InCl₃ on hydroxylated monoclinic ZrO₂(1̄11) with 4.5 bridging OH per nm², molecularly adsorbed at 0.75 per nm²
functional: r²SCAN+rVV10
remark: a bond of the surface opens
adsorbate net charge from Bader analysis: -0.13 e
E_vac(after adsorption) − E_vac(before adsorption): 1.14 eV

(3-aminopropyl)triethoxysilane adsorbed on bare β-Mo2N(001), molecularly adsorbed at 0.69 per nm²
functional: r²SCAN+rVV10
remark: the surface is metastable, as it has a lower form
adsorbate net charge from Bader analysis: -0.12 e
Φ(with adsorbate) − Φ(without adsorbate): -1.44 eV

AlCpI adsorbed on Al-terminated θ-CuAl2(001)
functional: rev-vdW-DF2
q_ads (Bader): -0.59 e
adsorption-induced work function change at a coverage of one adsorbate per 1.46 nm²: -0.15 eV
highest harmonic vibrational frequency of the adsorbate: 3155 cm⁻¹

atomic N adsorbed on Si-terminated tetragonal WSi2(112)
functional: rev-vdW-DF2
q_ads (Bader): -1.98 e
adsorption-induced work function change at a coverage of one adsorbate per 1.24 nm²: 0.02 eV
highest harmonic vibrational frequency of the adsorbate: 736 cm⁻¹

EtCp adsorbed on Ru(0001)
functional: rev-vdW-DF2
q_ads (Bader): -0.31 e
adsorption-induced work function change at a coverage of one adsorbate per 1.02 nm²: -1.18 eV
highest harmonic vibrational frequency of the adsorbate: 3097 cm⁻¹

CH3CHCH3 adsorbed on Mo/Si-terminated tetragonal MoSi2(110)
functional: rev-vdW-DF2
q_ads (Bader): -0.62 e
adsorption-induced work function change at a coverage of one adsorbate per 1.25 nm²: -0.32 eV
highest harmonic vibrational frequency of the adsorbate: 2984 cm⁻¹

SiHI adsorbed on Si-terminated MnP-type RhSi(011) (axes b < a < c)
functional: rev-vdW-DF2
q_ads (Bader): 0.39 e
adsorption-induced work function change at a coverage of one adsorbate per 1.58 nm²: -0.14 eV
highest harmonic vibrational frequency of the adsorbate: 2085 cm⁻¹

Ni(cyclo[CCHCHCHCH])Cp adsorbed on Ni(111)
functional: rev-vdW-DF2
q_ads (Bader): -0.31 e
adsorption-induced work function change at a coverage of one adsorbate per 1.32 nm²: -1.02 eV
highest harmonic vibrational frequency of the adsorbate: 3151 cm⁻¹

H* on Al-terminated RuAl(100) with F preadsorbed at a coverage of 14.9 nm⁻², surface cell area 1.07 nm²
functional: rev-vdW-DF2
remark: the surface itself rearranges
q_ads (Bader): -0.46 e
change in surface work function after adsorption: 0.13 eV
highest harmonic vibrational frequency of the adsorbate: 1169 cm⁻¹

SiMe3(NHSiMe3) adsorbed on bare monoclinic WO3(001), molecularly adsorbed at 0.92 per nm²
functional: r²SCAN+rVV10
remark: the gap nearly closes, so it's sensitive to the cell and method; at best metastable, as a reacted form is lower in r2SCAN+rVV10
adsorbate net charge from Bader analysis: 0.13 e
E_vac(after adsorption) − E_vac(before adsorption): -0.57 eV

MoCl₅ on β-Si₃N₄(0001) (6.0 F/nm², 6.0 NH/nm²), molecularly adsorbed at 0.67 per nm²
functional: r²SCAN+rVV10
adsorbate net charge from Bader analysis: 0.03 e
E_vac(after adsorption) − E_vac(before adsorption): -0.22 eV
absolute Hirshfeld spin moment of the adsorbate: 0.99 Bohr magnetons

N₂H₄ adsorbed on Br-precovered Mo(110) with 5.3 Br atoms per nm², surface cell area 1.12 nm²
functional: rev-vdW-DF2
remark: the layer rearranges into a higher form than its reference, and a lower one may exist
q_ads (Bader): 0.10 e
change in surface work function after adsorption: -0.53 eV
highest harmonic vibrational frequency of the adsorbate: 3364 cm⁻¹

WO(CH3)F3 adsorbed on W(110)
functional: rev-vdW-DF2
remark: some starts fell apart, so it may be short-lived
q_ads (Bader): -1.77 e
adsorption-induced work function change at a coverage of one adsorbate per 1.14 nm²: -0.02 eV
highest harmonic vibrational frequency of the adsorbate: 3040 cm⁻¹

Hf(OMe)4 adsorbed on bare Cu(111), coverage 1.14 per nm², intact
functional: r²SCAN+rVV10
adsorbate net charge from Bader analysis: -0.07 e
Φ(with adsorbate) − Φ(without adsorbate): -0.74 eV

CCO adsorbed on O-precovered Rh(211) with 16.9 O atoms per nm², surface cell area 1.07 nm²
functional: rev-vdW-DF2
remark: the surface itself rearranges; the layer rearranges into a lower form than its reference; may include a further rebuilding of the surface; the layer is metastable
q_ads (Bader): -0.20 e
change in surface work function after adsorption: -0.06 eV
highest harmonic vibrational frequency of the adsorbate: 2081 cm⁻¹

ZrI adsorbed on Si-terminated ZrSi2(021) (axes c < a < b)
functional: rev-vdW-DF2
q_ads (Bader): 0.76 e
adsorption-induced work function change at a coverage of one adsorbate per 0.92 nm²: 0.25 eV
highest harmonic vibrational frequency of the adsorbate: 240 cm⁻¹

SiICH2CHCH2 adsorbed on Ni/Si-terminated NiSi(111)
functional: rev-vdW-DF2
remark: the surface itself rearranges
q_ads (Bader): -1.13 e
adsorption-induced work function change at a coverage of one adsorbate per 1.16 nm²: -0.26 eV
highest harmonic vibrational frequency of the adsorbate: 3000 cm⁻¹

hexafluoroacetylacetone (enol) adsorbed on bare NiAl(110), molecularly adsorbed at 1.08 per nm²
functional: r²SCAN+rVV10
adsorbate net charge from Bader analysis: -1.69 e
Φ(with adsorbate) − Φ(without adsorbate): 0.19 eV

adsorption system of CF₃ on hydroxylated HfO₂(1̄11) (monoclinic phase), 2.3 terminal and 2.3 bridging OH nm^-2, molecularly adsorbed at 0.76 per nm²
functional: r²SCAN+rVV10
remark: a bond of the surface opens
adsorbate net charge from Bader analysis: 0.51 e
E_vac(after adsorption) − E_vac(before adsorption): 0.24 eV
absolute Hirshfeld spin moment of the adsorbate: 0.00 Bohr magnetons

SiH3(NMe2) adsorbed on bare In0.5Ga0.5As(110), molecularly adsorbed at 0.69 per nm²
functional: r²SCAN+rVV10
remark: the alloy is an ordered stand-in
adsorbate net charge from Bader analysis: 0.04 e
E_vac(after adsorption) − E_vac(before adsorption): -0.65 eV

hexafluoroacetylacetone (enol) adsorbed on Ir(111), with a quarter layer of O in fcc hollows (2×2), molecularly adsorbed at 0.98 per nm²
functional: r²SCAN+rVV10
remark: a bond of the surface opens
adsorbate net charge from Bader analysis: 0.32 e
Φ(with adsorbate) − Φ(without adsorbate): -0.09 eV

EtOH adsorbed on bare Cu2O(111), coverage 0.81 per nm², intact
functional: r²SCAN+rVV10
adsorbate net charge from Bader analysis: 0.05 e
E_vac(after adsorption) − E_vac(before adsorption): -0.66 eV

AlMe2Cl adsorbed on GaN(10-10), with one NH2 on each top Ga and one H on each top N, coverage 1.01 per nm², intact
functional: r²SCAN+rVV10
adsorbate net charge from Bader analysis: 0.01 e
E_vac(after adsorption) − E_vac(before adsorption): 0.97 eV

HfCl₄ on fluorinated bixbyite In₂O₃(111) (10.1 F/nm²), molecularly adsorbed at 0.56 per nm²
functional: r²SCAN+rVV10
remark: one of several forms of this termination; a bond of the surface opens
adsorbate net charge from Bader analysis: 0.16 e
E_vac(after adsorption) − E_vac(before adsorption): 0.56 eV